First-principles data

| formula | space group | theory | result |
|---|---|---|---|
| FeCo2Ni | P4/mmm | r²SCAN | mean Bader basin volume (Fe) 10.4 Å³; mean Bader basin volume (Co) 11.0 Å³; mean Bader basin volume (Ni) 11.4 Å³ |
| cubic Y12Ni6Pt | Im-3, cubic | r²SCAN | mean Bader basin volume (Y) 19.5 Å³; mean Bader basin volume (Ni) 25.1 Å³; mean Bader basin volume (Pt) 44.0 Å³ |
| tetragonal BaZn2In2 | I4/mmm, tetragonal | r²SCAN | mean Bader basin volume (Ba) 28.4 Å³; mean Bader basin volume (Zn) 21.5 Å³; mean Bader basin volume (In) 29.0 Å³ |
| SrY5Se6 | C2/m | r2SCAN+rVV10 | mean Bader basin volume (Sr) 17.7 Å³; mean Bader basin volume (Y) 16.3 Å³; mean Bader basin volume (Se) 32.3 Å³ |
| tetragonal Y2PdCu4Ga3 | P-4m2, tetragonal | r²SCAN | mean Bader basin volume (Y) 15.8 Å³; mean Bader basin volume (Pd) 20.4 Å³; mean Bader basin volume (Cu) 16.0 Å³; mean Bader basin volume (Ga) 17.4 Å³ |
| triclinic C8H8O5 | P-1, triclinic | r2SCAN+rVV10 | mean Bader basin volume (C) 8.4 Å³; mean Bader basin volume (H) 5.5 Å³; mean Bader basin volume (O) 16.0 Å³ |
| triclinic CrAg2Au8 | P-1, triclinic | r²SCAN | mean Bader basin volume (Cr) 11.5 Å³; mean Bader basin volume (Ag) 15.4 Å³; mean Bader basin volume (Au) 18.5 Å³ |
| monoclinic Zr2B | C2/m, monoclinic | r²SCAN | mean Bader basin volume (Zr) 18.4 Å³; mean Bader basin volume (B) 14.5 Å³ |
| triclinic C14H20Cl4N2O4U | P-1, triclinic | r2SCAN+rVV10 | mean Bader basin volume (N) 13.6 Å³; mean Bader basin volume (H) 5.7 Å³; mean Bader basin volume (U) 16.1 Å³; mean Bader basin volume (C) 9.7 Å³; mean Bader basin volume (O) 14.8 Å³; mean Bader basin volume (Cl) 32.9 Å³ |
| triclinic Rb4HfO4 | P-1, triclinic | r²SCAN | mean Bader basin volume (Rb) 27.0 Å³; mean Bader basin volume (Hf) 13.5 Å³; mean Bader basin volume (O) 20.4 Å³ |
| Cs2ScBr5 | I4mm | r2SCAN+rVV10 | mean Bader basin volume (Cs) 39.2 Å³; mean Bader basin volume (Sc) 11.2 Å³; mean Bader basin volume (Br) 40.8 Å³ |
| orthorhombic TiNi2Cu2 | Immm, orthorhombic | r²SCAN | mean Bader basin volume (Ti) 9.2 Å³; mean Bader basin volume (Ni) 13.4 Å³; mean Bader basin volume (Cu) 11.8 Å³ |